Simulation summary

Crystal  Space group  System  Theory  Result
MnFe2Zn3  Cmmm, No. 65  -  DFT-PBEsol  D(E) averaged from about 0.2 eV below to about 0.2 eV above E_F 0.586 states/eV per atom; spin polarisation near the Fermi level -33.69 %; largest local magnetic moment (spin contribution) 2.663 μ_B
BaSbAs2  C2/m, No. 12  sheared by +2.25% between the [010] and [100] axes  DFT (LDA)  D(E) averaged from about 0.2 eV below to about 0.2 eV above E_F 0.112 states/eV per atom
TaNb  Pmm2  -  DFT (LDA)  D(E) averaged from about 0.2 eV below to about 0.2 eV above E_F 1.425 states/eV per atom
Be5Fe  F-43m  +3% uniaxial strain along [001], other dimensions held  DFT-PBEsol  D(E) averaged from about 0.2 eV below to about 0.2 eV above E_F 0.550 states/eV per atom; spin polarisation near the Fermi level -60.95 %; largest local magnetic moment (spin contribution) 1.344 μ_B; MAE per atom (> 0 for easy axis) 0.012 meV per atom; K_u 0.227 MJ/m³; element-resolved orbital moment for the most magnetic element 0.109 μ_B